First-principles data

WOBr4 (space group I4) | hybrid DFT (HSE06) | theoretical minimum direct band gap 1.81 eV | theoretical fundamental gap including spin–orbit effects 1.57 eV | theoretical min. direct gap (incl. SOC) 1.57 eV
tantalum niobium tungsten selenide (TaNb2WSe8) (space group Imm2) | r2SCAN+rVV10 | tantalum electric field gradient (Vzz) -16.8 ×10²¹ V/m² | (Vxx − Vyy)/Vzz at the Ta site 0.01 | unsigned quadrupole coupling constant (QCC) of Ta 1289 MHz | highest nuclear quadrupole resonance frequency of tantalum 276 MHz | niobium electric field gradient (Vzz) -7.64 ×10²¹ V/m² | (Vxx − Vyy)/Vzz at the Nb site 0.02
Sr3LaMn2Ti2O12 (space group R-3m) | r2SCAN+U | stiffness matrix element C11 334 GPa | stiffness matrix element C12 106 GPa | stiffness matrix element C13 105 GPa | stiffness matrix element C33 349 GPa | stiffness matrix element C44 112 GPa | stiffness matrix element C14 -3.5 GPa
lanthanum nickel carbide (La3NiC4) (space group C2/m) | DFT (r2SCAN) | C 2p electron count per atom (filled states) 3.1 | EF-referenced center of mass of the occupied C 2p partial DOS -5.03 eV
potassium sodium vanadium bromide (KNa2VBr6) (space group R3) | r2SCAN+U+rVV10 | theoretical VBM–CBM gap 1.44 eV
intermetallic ZrCu6In6 (space group Immm) | DFT (r2SCAN) | cell volume per atom 16.9 Å³ per atom
Cs2KAlH6 (space group Fm-3m) | hybrid DFT (HSE06) | theoretical VBM–CBM gap 3.95 eV
strontium zinc platinum oxide (Sr2ZnPtO6) (space group C2/m) | DFT (r2SCAN) | theoretical fundamental gap including spin–orbit effects 0.00 eV